CsCdZnF6 (Imma) | r2SCAN meta-GGA | local magnetic moment on Cd: 0.07 μ_B | local magnetic moment on Zn: 0.25 μ_B
CeRbS₄Si (P2₁, monoclinic) | r2SCAN+rVV10 | local magnetic moment on Ce: 0.99 μ_B